When the perovskite NaSbO₃ (010) surface (space group Pnma) is calculated with r2SCAN (remark: may be polar), the surface formation energy is 1.58 J/m². When the orthorhombic Y₄C₅ (210) surface (space group Pbam) is calculated with r2SCAN, the surface formation energy is 1.33 J/m². We ran r2SCAN on the orthorhombic La₂Rh₃Al₅ (021) surface (space group Ibam) and found that its surface formation energy is 1.40 J/m². When the (001) surface of InSn16(BF4)7F28 (space group Cm) is calculated with r2SCAN+rVV10, the surface formation energy is 0.19 J/m².